First-principles data

Cu3Al2 (R-3m) was studied in PET-MAD-S 1.6 (machine-learned potential), where its formation energy equals -0.01 eV/atom. When Cu3Al2 (phase not stated) is measured, the formation enthalpy is -26.2 kcal/mol (298 K).
Within optB88-vdW, a Pb_In center (site 3 of 5) in Ca3In12Sn (P4/mmm) (on 1 of 24 sublattice sites) (remark: doubtful: it includes the strain energy of another functional's geometry) is found to have a substitution energy of 0.09 eV.
Ca2PbSnO6 (P21/c) was studied in DFT-HSE06, where its volume equals 12.9 Å³/atom.
A Mn_Li center (site 2 of 2) in defect antifluorite Li6CoO4 (with 4.17% manganese) was studied in TASK, where its net spin moment of the cell equals 16 μB and its largest spin moment on one atom equals 4.098 μB.
Cs2InBiI6 (Fm-3m) was studied in r²SCAN-L, where its volume equals 49.8 Å³/atom.
A Te_Se center (next to 4 Mg) in Mg4PbSe5 (Imm2) (with 10% tellurium) was studied in LAK, where its calculated widest gap near the Fermi level equals 1.966 eV and its calculated gap between filled and empty levels equals 1.966 eV.
As substituting for P in ScPSe (P4/nmm) (25% As) was studied in DFT-PBEsol (remark: doubtful: the k-mesh, or the interpolation on it, may be too coarse), where its lattice constant a equals 3.625 Å, its lattice constant c equals 8.115 Å and its mean distance from the doped site to its 8 nearest neighbours equals 2.689 Å.
Within DFT-PBEsol, the YPd3Au4 (010) surface (Immm) (10.3 Å thick film) is found to have a density of states within about 0.2 eV of the Fermi level of 0.358 states/eV per atom.
Within optB88-vdW, a Hf_Sc center (site 3 of 3) in Sc5Pt4Sn (P4/mmm) (on 1 of 20 sublattice sites) is found to have a density of states within about 0.4 eV of the Fermi level of 0.716 states/eV per atom.
A (11-20) film of MgHfAs2 (about 8 Å thick (on the ordered crystal's own axes), with Sb for the outermost As) was studied in DFT (LDA), where its density of states within about 0.2 eV of the Fermi level equals 0.340 states/eV per atom.
A neutral Ca-on-Pd antisite (site 2 of 2) in CaYPd6 (P-6m2) (24-atom cell, from the pure elements) was studied in DFT-HSE06 (remark: doubtful: it includes the strain energy of another functional's geometry), where its formation energy equals 0.19 eV.
Within DFT-HSE06, the Mn3Ga (10-10) surface (P6_3/mmc) (8.8 Å thick film) (remark: not the ground state; doubtful: it includes the strain energy of another functional's geometry) is found to have a surface energy of 0.81 J/m2.
Within PBEsol+DMFT, rock-salt VN (Fm-3m) is found to have a largest lasting moment of a d shell in the paramagnet of 0.407 μB, a largest instantaneous moment of a d shell of 1.776 μB and a mass enhancement of the quasiparticles of 1.561.
A neutral C interstitial in Ni4Ag3In3 (P-3m1) (30-atom cell, from the pure elements) was studied in DFT-HSE06 (remark: doubtful: it includes the strain energy of another functional's geometry), where its formation energy equals 0.54 eV.
the MgMn2F6 (0001) surface (R-3) (5.1 Å thick film) was studied in DFT-r2SCAN, where its mean distance to the nearest neighbour equals 2.034 Å, its distance between the film's outermost nuclei equals 1.906 Å and its shortest distance between two atoms equals 2.008 Å.
Within r²SCAN+rVV10, a freestanding sheet of tin(II) bromide (P-3m1) (4-layer-thick film) is found to have an ionization potential of 6.46 eV.
A neutral P vacancy in Ga2PBi (I-42d) (32-atom cell, from the pure elements) was studied in r²SCAN+D3(BJ)-ATM+SOC (remark: doubtful: it includes the strain energy of another functional's geometry), where its formation energy equals 3.04 eV.
Within DFT-PBEsol, a Mn_Ni center in Y2PtNiC (P4/mmm) (on 1 of 6 sublattice sites) is found to have a density of states within about 0.4 eV of the Fermi level of 0.525 states/eV per atom, a spin polarisation near the Fermi level of -4.98 %, a net spin moment of the cell of 0.978 μB and a largest spin moment on one atom of 1.020 μB.
Within HSE06+D3, a freestanding sheet of AgCoCl3 (Cmc2_1) (layer number N = 1) (remark: not the ground state) is found to have an ionization potential of 7.57 eV.
Mo3Ru (Pm-3n) was studied in DFT-r2SCAN, where its lattice constant a equals 4.956 Å.
The (110) surface of Zr4PtAg (P4/mmm) (9.4 Å film) was studied in DFT-PBEsol, where its surface energy equals 1.87 J/m2.
A film with its surfaces parallel to the (001) planes of LaCoGe2 (approx. thickness 8 Å, Cu instead of the outermost Co) was studied in DFT-PBEsol, where its work function equals 3.88 eV.
A neutral Va_Zn center in V2Co2Zn (P4/mbm) (30-atom simulation cell) was studied in HSE12, where its density of states within about 0.4 eV of the Fermi level equals 0.345 states/eV per atom.
Within DFT-r2SCAN, ScNiSi (Imma) is found to have a lattice constant a of 4.954 Å, a lattice constant b of 4.974 Å, a lattice constant c of 6.800 Å, a density of 5.221 g/cm³, a mean distance to the nearest neighbour of 2.568 Å and a mean distance from Si to its 6 nearest neighbours of 2.458 Å.
The (110) surface of RuCuGa2 (P4/mmm) (8.8 Å film) was studied in DFT-HSE06, where its calculated band gap equals 0.00 eV.
Ba2Se3 (P-1) was studied in DFT-r2SCAN, where its lattice constant a equals 5.161 Å, its lattice constant b equals 5.205 Å, its lattice constant c equals 6.725 Å, its density equals 4.952 g/cm³, its mean distance to the nearest neighbour equals 2.934 Å and its shortest distance between two atoms equals 2.725 Å.
Na2AgSbBr6 (R3) was studied in DD-RSH-CAM, where its calculated widest gap near the Fermi level equals 3.695 eV and its calculated gap between filled and empty levels equals 3.695 eV.
Ga substituting for Al (next to 8 Al, 2 Cu and 2 Ti) in TiAgCuAl9 (P4mm) (1 in 36) was studied in DFT-HSE06, where its density of states within about 0.4 eV of the Fermi level equals 0.321 states/eV per atom.
The (110) surface of Nb2MnPd (P4/mmm) (4.1 Å film) was studied in BLYP, where its work function equals 3.57 eV.
Within r²SCAN+rVV10, the (100) surface of Nb4CrN5 (I4/m) (10.3 Å film) is found to have a work function of 3.14 eV.
A film with its surfaces parallel to the (10-10) planes of VNi3 (approx. thickness 8 Å, Cu instead of the outermost Ni) was studied in DFT-HSE06, where its calculated band gap equals 0.00 eV.
the AuBi (010) surface (Fddd) (9.1 Å thick film) was studied in PET-MAD-S 1.6 (machine-learned potential), where its surface energy equals 0.48 J/m2.